DFT results

RPBE//rev-vdW-DF2 predicts that MoCl$_{4}$ adsorbed on the H-precovered (7.3 nm⁻²), Si-terminated (112) surface of tetragonal MoSi$_{2}$ (1.24 nm² cell) (remark: the same calculation in rev-vdW-DF2 missed its lab check on clean surfaces; it may split as it lands) has a change in E$_{ads}$ with respect to the pristine surface (positive = less strongly bound) of 0.79 eV.